Simulation summary

DFT (PBEsol) predicts that TaGe (space group Pm) has a mass density of 12.09 g/cc, a mean NN distance of 2.671 Å, a lattice constant a of 7.992 Å, a unit-cell parameter b of 2.854 Å, a unit-cell edge length c of 9.390 Å and a lattice parameter β (conventional cell) of 102.7 °.
DFT (PBEsol) gives Ba₂ZrPbO₆ (space group Fm3̄m) (biaxially strained by -3% in the (001) plane) (remark: doubtful) a directional harmonic mean hole mass ⟨1/m_h*⟩⁻¹ of 1.219 m_e.
GLLB-SC predicts that InGaO₃ (space group R32) (biaxially strained by +3% in the (101̄0) plane) has a computed minimum direct band gap of 3.154 eV. Experimentally, unstrained InGaO3 (β-Ga2O3 type, C2/m) has a band gap of 3.3 eV (approximate).
DFT (r2SCAN) predicts that IrCo₂Ni (space group Pmm2) has an average DOS within approximately ±0.2 eV of the Fermi level of 0.804 states/eV per atom, a mean carrier speed at the Fermi energy of 3.058 10⁵ m/s, a spin polarisation near the Fermi level of -37.32 % and a max. atomic spin moment m_s of 2.050 μB.